DFT results

At the DFT (r2SCAN) level, TiTaAu (P4/nmm) shows a formation energy per atom of -0.30 eV/atom. At the DFT (r2SCAN) level, Mg3MnAu4 (P4/mmm) shows an unsigned on-site spin magnetic moment (Mn, w/ SOC) of 4.22 μB and a spin contribution to the total magnetic moment with SOC of 4.38 μB per formula unit. At the hybrid DFT (HSE06) level, PuBO3 (P21/m) shows a theoretical min. direct gap of 3.31 eV. According to DFT (r2SCAN), CaCeCuS4 (P21/m) has a Ce 5d orbital occupancy per atom of 2.1, a Ce 4f orbital occupancy per atom of 1.0, an occupied Ce 4f band centre relative to EF of -1.14 eV, a Cu 3d orbital occupancy per atom of 9.6, an occupied Cu 3d band centre relative to EF of -2.79 eV and a S 3p orbital occupancy per atom of 4.7. At the DFT (r2SCAN) level, Sc6Rh2Sn (Immm) shows a real permittivity ε′ at 633 nm of -1.5 and an ε″(633 nm) of 18. According to DFT (r2SCAN), CuAu5Ga4 (C2/m) has a shortest Cu–Ga distance of 2.47 Å and a shortest Au–Ga distance of 2.57 Å. At the r2SCAN+rVV10 level, SrGa2UCl8 (P2/m) shows a site-resolved magnetic moment (U) of 1.85 μB. At the r2SCAN+rVV10 level, Fr3TeSe (P-6) shows a volume per atom of 49.2 Å^3/atom. According to DFT (r2SCAN), lithium disilicate (Ccc2) has a band-gap shift per unit pressure of 48.6 meV/GPa, a theoretical dE_g/d ln V of -3.96 eV, a theoretical dE_g^dir/d ln V of -3.88 eV and an inverse volume compressibility of 81.4 GPa. According to DFT (r2SCAN), Na3Y2MnS6 (C2/m) has a magnetic moment per atom of 0.33 Bohr magnetons per atom. At the DFT (r2SCAN) level, Sr2Ge2S5 (P2_1/c) shows a volume per atom of 24.1 Å^3/atom. According to DFT (r2SCAN), Zr8Co2Pd (C2/m) has a hyperbolic bandwidth of 0.00 eV and a ⟨ε2^inter⟩ (800–2500 nm) of 47. According to DFT (r2SCAN), Sc6Zn2In (Immm) has a hyperbolic bandwidth of 0.00 eV and a ⟨ε2^inter⟩ (800–2500 nm) of 40. At the DFT (r2SCAN) level, PbCu3TeO7 (Pnma) shows an unsigned on-site spin magnetic moment (Cu, w/ SOC) of 0.63 μB. According to DFT (r2SCAN), AgCu2MgO2(SeO4)2 (P1) has a theoretical Eg of 0.42 eV. According to r2SCAN+U+rVV10, Ni(NH3)4(NO2)2 (C2/m) has a Ni 3d orbital occupancy per atom of 8.3, a centroid of the occupied Ni 3d PDOS (E_VBM = 0) of -2.80 eV, an O 2p orbital occupancy per atom of 4.5, a centroid of the occupied O 2p PDOS (E_VBM = 0) of -4.44 eV, a N 2p orbital occupancy per atom of 3.8 and a centroid of the occupied N 2p PDOS (E_VBM = 0) of -6.17 eV. According to DFT (r2SCAN), Sr2PdGe (Amm2) has an unscreened free-carrier plasma energy ħω_p of 2.84 eV, a minimum unscreened plasma energy over polarizations of 1.50 eV, a lowest plasmon frequency of 6.92 eV, a percentage of solar radiation absorbed by an opaque slab of 54 %, a luminous transmittance of a 10 nm thick film of 44 % and a hyperbolic bandwidth of 0.33 eV. According to DFT (r2SCAN), HfTa4Mo5 (P4/mmm) has a g(EF) of 0.88 per eV per atom. According to DFT (r2SCAN), LaPd2BiAs (P4/nmm) has a Bi 6s orbital occupancy per atom of 1.6, an occupied Bi 6s band centre relative to EF of -11.55 eV, a Bi 6p orbital occupancy per atom of 3.4, an occupied Bi 6p band centre relative to EF of -3.25 eV, an As 4s orbital occupancy per atom of 1.6 and an occupied As 4s band centre relative to EF of -11.40 eV. At the DFT (r2SCAN) level, Y2AuIn8 (P4/mmm) shows an Y 4d projected DOS at the Fermi level (states/eV per Y atom) of 0.49, an Au 5d projected DOS at the Fermi level (states/eV per Au atom) of 0.11, an In 5s projected DOS at the Fermi level (states/eV per In atom) of 0.10 and an In 5p projected DOS at the Fermi level (states/eV per In atom) of 0.25. At the DFT (r2SCAN) level, La2MgIr4Sn3 (P-4m2) shows a color coordinate L* of 77, an a* of -1, a b* (CIELAB color) of -1 and a C*ab of 2. According to DFT (r2SCAN), Zr4CoIr (I422) has a shortest Zr–Co distance of 2.77 Å and a shortest Zr–Ir distance of 2.77 Å. According to r2SCAN+rVV10, CaThP2 (R-3m) has a hull distance of 0.0 meV/atom, an E_coh of 5.54 eV/atom, a ρ of 5.45 g/cc and a formation energy per atom including spin-orbit coupling of -1.627 eV/atom. At the DFT (r2SCAN) level, Y4PdGa3 (Pmm2) shows a Ga 4p orbital occupancy per atom of 2.5 and an occupied Ga 4p band centre relative to EF of -1.79 eV.